At the r2SCAN+rVV10 level, an In atom (bonded to N and 2 C) of gaseous (bis(trimethylsilyl)amido)diethylindium (InEt2(hmds)) (isolated molecule) shows an In–N bond length of 2.12 Å and an In–C bond length of 2.17 Å.
According to r2SCAN+rVV10, an In atom (in CH5InN; bonded to N and C, and to 3 N of the surface) of the adsorbed product of the step N-InMe2* + NH3 → N-InMe(NH2)* + CH4 (earlier: InMe3 binds at N-H and loses Me as CH4) on β-Si3N4(0001) slab terminated by 6.0 NH2 and 6.0 NH per square nanometer of surface (coverage 0.67 per nm²) (remark: the product may have lower forms) has an In–N bond length of 2.12 Å, an In–C bond length of 2.19 Å, a smallest r(In–N) to a substrate atom of 2.12 Å, a maximum bond length r_max(In–N_surf) of 2.46 Å and a height h above the top non-H atom of the adsorbate-free slab of 0.5 Å.